luzonite Ga3AlAs4 (P-43m), Sc on Al's site, an ordered alloy; HSE06; nearest-neighbour distance dNN of Sc (neighbour: As), charge 0: 2.60 Å; Sc displacement from the ideal lattice site, charge state 0: 0.02 Å